First-principles data

Compound, Theory, Remark, Reaction energy with each species adsorbed separately [eV]
the reaction Mo(HBr)(NH)Br* → Mo(NH)Br* + HBr* on Mo/N-terminated β-Mo2N(001), RPBE//rev-vdW-DF2, this method puts whole depositions too far uphill; the program warned about an electronic state, -0.07